crystal, case, functional, remark, initial-state Ga 1s binding-energy shift (relative to its element's mean in the defect-free film) [eV], initial-state Ga 1s binding-energy shift (relative to the same atom without the defect) [eV]
amorphous InGaZnO4 of low density (5.24 g/cm³), "Ga atom (bonded to 5 O; 3.97 Å from the defect) at an O vacancy holding one H (charge +1; as H on metal; the missing O was bonded to 2 In and 1 Ga; nearest metals In at 2.0 Å, Ga at 2.0 Å, In at 2.1 Å, Ga at 3.0 Å and In at 3.5 Å)", r2SCAN, "not checked against measurements; a learned potential made the glass; without the cell's charged background, about 0.2 eV higher per unit of positive charge; with the core hole its sign may differ", -0.36, 0.01